Calculated properties

Formula  Case  Theory  Remark  Greatest recoil energy of any of the slab's O atoms [eV]  Greatest recoil energy of any of the slab's Hf atoms [eV]  Greatest recoil energy of any of the slab's F atoms [eV]  Greatest recoil energy of any of the slab's H atoms [eV]
fluorinated monoclinic HfO2(-111), with 18.3 F per nm², after adding 3.1 HF per nm²  one impact of a neutral 25 eV Ar atom, incident along the normal, aimed at a point 0.1 Å from the highest Hf atom, on a line that passes 0.82 Å from F 1.7 Å above the top and 0.10 Å from Hf at the top, slab at 0 K  r2SCAN molecular dynamics  the total energy wasn't well conserved; one trajectory, not a mean  0.66  2.22  13.02  2.18